First-principles data

At the HSE06 level, Cu$_2$CdSiSeTe$_3$ (No. 8) shows a theoretical direct band gap of 1.265 eV and a harmonic average of the effective mass of holes over crystal directions of 0.248 mₑ.

At the CAM-B3LYP level, Na$_4$H$_2$O$_2$BrCl (No. 6) (under uniaxial strain of -3% in the [010] direction) shows a theoretical direct band gap of 7.524 eV, an energy difference ΔE with respect to the unstrained lattice of 2.946 meV atom⁻¹ and a uniaxial stress σ (positive in tension) of -2.014 GPa.

According to B3PW91, ordered In$_{0.8}$Al$_{0.2}$P$_{0.6}$Sb$_{0.4}$ (No. 44) (at a pressure of 8 GPa) has a theoretical direct band gap of 1.504 eV.

According to sX-LDA, ordered BeSe$_{0.4}$Te$_{0.6}$ (No. 119) (at a pressure of 12 GPa) has a theoretical direct band gap of 1.881 eV.

At the HSE06 level, RbYS$_2$ (No. 194) shows a theoretical direct band gap of 4.071 eV.

According to HSE06, TlCu$_2$InCl$_6$ (No. 148) has a theoretical direct band gap of 2.911 eV.

At the r2SCAN level, NaInSnF6 (P312) shows a theoretical direct band gap of 3.540 eV.

At the HSE06 level, InGa$_5$PSb$_5$ (No. 25) shows a theoretical direct band gap of 0.575 eV and a harmonic average of the effective mass of holes over crystal directions of 0.090 mₑ.

At the GW (G₀W₀@r²SCAN) level, BaSr$_2$Sb$_2$ (No. 164) shows a theoretical direct band gap of 1.808 eV.

According to CAM-B3LYP, rhombohedral Al4C3 (R-3m) has a theoretical direct band gap of 6.210 eV.

At the LDA level, MgCd4SeTe4 (Imm2) shows a theoretical direct band gap of 0.602 eV.

According to r²SCAN0, ordered Sn$_{0.1}$Ge$_{0.3}$Si$_{0.6}$ (No. 160) has a theoretical direct band gap of 1.690 eV.

At the GW (G₀W₀@r²SCAN) level, Au$_3$TaSe$_4$ (No. 215) shows a theoretical direct band gap of 1.523 eV.

As measured, unstrained ZnO (wurtzite, P63mc) has a band gap of 3.37 eV (bulk). At the HSE06 level, zinc oxide (No. 186) (+0.5% isotropic strain within the (11$\bar{2}$0) plane) shows a theoretical direct band gap of 2.377 eV, an energy difference ΔE with respect to the unstrained lattice of 0.385 meV atom⁻¹ and an average of the two in-plane principal stresses (tension taken as positive) of 1.033 GPa.

At the LAK level, ordered Cd$_{0.25}$Zn$_{0.75}$S$_{0.25}$Se$_{0.75}$ (No. 156) shows a theoretical direct band gap of 1.756 eV.

According to HSE06, ordered Na$_{0.5}$Li$_{0.5}$ScTe$_2$ (No. 82) has a theoretical direct band gap of 2.997 eV.